Computed values

SnGe3S5Se3, two-dimensional crystal by rSCAN (remark: doubtful) → EA 5.64 eV
diamond-cubic Ge in Fd-3m, (111) surface, 16.4 Å film, hydrogen-capped by PBE+SOC → EA 4.05 eV
SbPbAsO6 in P312, #149, (11-20)-oriented surface, 7.8 Å thick by GGA-PBE → EA 4.75 eV
BiSbTe3 in R3m, sheet, 1 layer by PBE+D3(BJ) → EA 4.26 eV
rock-salt rubidium fluoride in Fm-3m, #225, (0 0 1)-oriented surface, 14.4 Å thick by HSE06@PBE → EA 0.64 eV
PbSnSSe in R3m, #160, (11-20)-oriented surface, 8.4 Å thick by GGA-PBEsol → EA 3.60 eV
WMoS2Te2, two-dimensional crystal, in-plane strain ε_xx = ε_yy = +2.4% by GGA-PBEsol → EA 4.06 eV
B4N2PAs in P3m1, (11-20) surface, 7.4 Å film by r²SCAN (remark: doubtful: the cells may differ in a second way, such as a distortion that only some of them made, so their differences needn't come from the stated change) → EA 3.79 eV
lithium tetraselenophosphate in I-42m, #121, (1 0 0)-oriented surface, 11.9 Å thick by GGA-PBE → EA 3.89 eV
Rb2Se3 in Cmc21, (110) surface, 6.2 Å film by GGA-PBEsol → EA 2.63 eV
ordered GeSe0.5S0.5, two-dimensional crystal by GGA-PBE → EA 3.17 eV
2H-LiNbS2, (11-20)-oriented surface, 8.4 Å thick by HSE06@PBE → EA 3.66 eV
YSc4N5 in I4/m, #87, (0 0 1)-oriented surface, 9.1 Å thick by GGA-PBE → EA 3.18 eV
tetragonal barium peroxide, (0 0 1)-oriented surface, 6.9 Å thick by r2SCAN+rVV10 → EA 1.72 eV
ordered In0.5Ga0.5Te in R-3m, #166, (11-20)-oriented surface, 4.3 Å thick by vdW-DF-cx → EA 4.68 eV
Sr2TiSnO6 in I4/m, #87, (1 0 0)-oriented surface, 11.2 Å thick by GGA-PBEsol → EA 3.58 eV
monoclinic GeAs in C2/m, sheet, 1 layer by DFT-LDA → EA 4.04 eV
rutile germanium dioxide, (1 1 0)-oriented surface, 9.4 Å thick by revPBE+D3(BJ) → EA 6.05 eV
Hf3S3TeSe2, two-dimensional crystal by revTPSS → EA 4.91 eV
2H-tungsten ditelluride, two-dimensional crystal, number of layers: 1 by vdW-DF-cx → EA 3.65 eV
SnGeSSe in Pmc21, #26, (1 1 0)-oriented surface, 11.7 Å thick by GGA-PBEsol → EA 4.09 eV
YScInN3 in P3m1, #156, (11-20)-oriented surface, 5.0 Å thick by HSE → EA 2.77 eV
BiSb3Te6 in Cm, #8, two-dimensional crystal, 2 layers thick by PBE+D3(BJ) → EA 4.30 eV
Al6Te3SeS2, sheet by GGA-PBEsol (remark: doubtful) → EA 3.82 eV